formula  symmetry  system  method  remark  result
copper molybdate-III  P1̄  substitutional vanadium on the copper site, 1 in 4  DFT (PBEsol)  not the ground state; doubtful  density of states within about 0.4 eV of the Fermi level 0.374 states/eV per atom; net spin moment of the cell 0.002 μB
Ru5Pt7  Cm  neutral C interstitial, 36-atom cell  DFT (r2SCAN)  -  density of states within about 0.4 eV of the Fermi level 0.972 states/eV per atom
half-Heusler MgNiSb  F-43m  Cd substituting for Mg, 1 in 8  DFT (PBEsol)  -  density of states within about 0.4 eV of the Fermi level 0.464 states/eV per atom
Zr₂MnZn  P4/mmm  -  r2SCAN+rVV10  -  density of states within about 0.4 eV of the Fermi level 0.807 states/eV per atom